DFT results

HSE06 run on orthorhombic Cu2SnTe4Tl2 (space group Fmm2) finished: computed min. direct gap = 0.94 eV
r²SCAN run on orthorhombic Al2GeMgN4 (space group Pmn2_1), (120) surface plane finished: E_surf = 2.1 J m-2
r²SCAN run on rhombohedral tricalcium aluminate (space group R3c), (11-20) surface plane (remark: perhaps lowered by a distortion) finished: E_surf = 1.6 J m-2
r²SCAN run on orthorhombic Ba2MnTe3 (space group Pnma) finished: D_calc = 5.30 g/cm3, energy above the convex hull of competing phases = -8 meV/atom, cohesive energy per atom = 3.98 eV per atom
r2SCAN+rVV10 run on orthorhombic Al2PbS4 (space group Cccm) finished: G = 26 GPa, elastic modulus = 65 GPa
r2SCAN+rVV10 run on LiSm2GaO (space group P4/mmm) finished: volume = 19 Å3/atom
r2SCAN+rVV10 run on tetragonal As2Mg (space group I4_122) finished: volume = 24 Å3/atom
r²SCAN run on cubic OSe3Zn4 (space group P-43m) finished: D_calc = 5.47 g/cm3, energy above the convex hull of competing phases = 123 meV/atom, cohesive energy per atom = 2.96 eV per atom
r2SCAN+rVV10 run on monoclinic AlY5 (space group C2/m) finished: maximum local magnetic moment = 0.30 μ_B, saturation magnetisation μ_0M_s = 0.00 T, magnitude of the spin polarization at the Fermi level = 0.00 %, FM stabilisation energy against the most favourable competing order = -24 meV per magnetic atom
r²SCAN run on tetragonal GaTa2 (space group I4/mcm), (310) surface plane finished: WF = 4.0 eV
r²SCAN run on quadruple perovskite Cu3Fe4O12Sm (remark: 4f moments left out) finished: magnetic moment per atom = 0.7 μB/atom
r²SCAN run on triclinic ScTe5 (space group P-1) finished: volume = 34 Å3/atom